Calculated properties

compound & symmetry & case & method & result \\
\hline
RbK2LaBr6 & R3 & +1% biaxial strain in the (0001) plane & N12 & cell volume per atom 42.6 Å³/atom \\
FeGa$_{2}$ intermetallic & Fddd & - & DFT-PBEsol & G$_{VRH}$ 79.31 GPa; Young's modulus E in the Hill approximation 203.7 GPa; highest zone-center phonon frequency of the computed cell 311.6 cm^-1; Poisson's ratio from the Hill-averaged bulk and shear moduli 0.284; polycrystalline longitudinal sound velocity 5.564 km/s; speed of sound (shear waves, polycrystal) 3.055 km/s \\